Calculations on VTiCl6 (R-3, no. 148) with r2SCAN+U yield a formation energy of -1.62 eV per atom. With DFT (r2SCAN), we obtain for LuZnIn (P-62m) a formation energy of -0.45 eV per atom.